r²SCAN+rVV10 with HSE06 band edges run on indium aluminum arsenide In3AlAs4 in #215, Cr_{i} center, an ordered alloy (remark: a lower state may be missing; a charge may not be stable; a further charge may be stable) finished: max. stable charge state q = 2 e
r²SCAN molecular dynamics run on alumina, O primary knock-on atom (PKA), corundum structure, bonded to 4 Al, 190-atom cell at 0 K, kicked about 3° off [10-10], 39° from pointing at a bonded neighbour, on a line that passes 0.2 Å from the O atom 2.9 Å ahead finished: max. PKA displacement (E_PKA = 35.7 eV) = 3.38 Å, max. PKA displacement (E_PKA = 42.8 eV) = 3.58 Å, max. PKA displacement (E_PKA = 51.4 eV) = 4.03 Å, max. PKA displacement (E_PKA = 56.3 eV) = 4.89 Å, max. PKA displacement (E_PKA = 61.6 eV) = 4.80 Å
transition-state theory on r²SCAN+rVV10 run on amorphous SiO2 with 4.1 OH per nm², reaction O-H* + Ti(NMe2)4 → O-Ti(NMe2)3* + HNMe2 (Ti(NMe2)4 = tetrakis(dimethylamido)titanium) at a full inhibitor layer of bis(dimethylamino)dimethylsilane (bound by SiMe2(NMe2)2 + H* → SiC4H12N* + C2H7N; 2.1 per nm²), 1.45 nm² cell, gas at 10 Pa (remark: not checked against measurements; an unconfirmed saddle; one patch of a glass that a learned potential made; the slab has a lower form; with estimated vibrations) finished: common logarithm of the net per-site reaction rate in s⁻¹ at 150 °C, competition from other reactions ignored = -1.8, common logarithm of the net per-site reaction rate in s⁻¹ at 250 °C, competition from other reactions ignored = -2.1, common logarithm of the net per-site reaction rate in s⁻¹ at 350 °C, competition from other reactions ignored = -2.4
LAK ΔSCF on r²SCAN geometries run on indium zinc oxide (amorphous, 2 In per 1 Zn), In atom (with a share of the trapped electrons; neighbours O at 2.15, 2.18 and 2.36 Å; H at 1.99 Å; nearest metal Zn at 2.87 Å; 1.85 Å from the defect) at an O vacancy holding one H (charge -1; as H on metal; the missing O was bonded to 3 In and 1 Zn; nearest metals In at 1.8 Å, In at 2.0 Å, Zn at 2.1 Å, In at 3.2 Å and In at 3.4 Å) (remark: not checked against measurements; a learned potential made the glass; it may ionize in a larger cell; metals trap two of the electrons, and in HSE06 such forms are almost never as stable as charge +1; includes a lasting rearrangement of the glass; without the cell's charged background, about 0.2 eV higher per unit of positive charge) finished: In 3d chemical shift in binding energy, referenced to the average of all In sites in the defect-free film = -0.48 eV